DFT results

Crystal	Case	Method	Remark	Core-level Mo 3d5/2 binding energy (from the Fermi level, calibrated to one measured line) [eV]	Core-level Mo 3d5/2 binding-energy shift (relative to the substrate's own line) [eV]
Mo(110) (clean surface)	surface Mo atom (bonded to 10 Mo, and to 3 O of the adsorbate; 0.1 Å below the adsorbate-free surface's top heavy atom) beside intact adsorbed RuO4, coverage 0.89 per nm²	PBEsol ΔSCF on r2SCAN+rVV10 geometries	its lab check passed, but had no case like this; partly dissociated, with a bond stretched by over 18%; at best metastable, as a reacted form is lower	228.14	0.25